DFT results

compound & case & theory & remark & result \\
\hline
amorphous indium gallium zinc oxide with an atomic ratio of In:Ga:Zn = 1:3:6 & Zn atom (bonded to 4 O; 3.31 Å from the defect) at an O vacancy (charge +2; the missing O was bonded to 1 In and 3 Zn; nearest metals Zn at 2.2 Å, In at 2.4 Å, Zn at 2.8 Å, Ga at 3.0 Å and Zn at 3.0 Å) & r²SCAN & such values missed their lab check; a learned potential made the glass & quadrupole coupling C_Q of ⁶⁷Zn -22.6 MHz; field-gradient asymmetry η 0.88 \\
SOCl2 adsorbed on bare Ru(0001) & coverage 0.99 per nm², reacted: split into SO (on Ru) and 2 × Cl (on Ru), 2 S-Cl bonds opened & rev-vdW-DF2 & - & shortest bond from adsorbate S to surface Ru 2.33 Å \\